Simulation summary

optB88-vdW//rev-vdW-DF2 gives the reaction Ir(EtCp)(CO)2* + O* → Ir(EtCp)(CO)* + CO2* on Ir(111) precovered with 7.4 O per nm² (lateral cell area: 1.61 nm²) (remark: the same calculation in rev-vdW-DF2 missed its lab check on clean surfaces' barriers) an energy barrier measured from the isolated adsorbed reactants of 1.71 eV.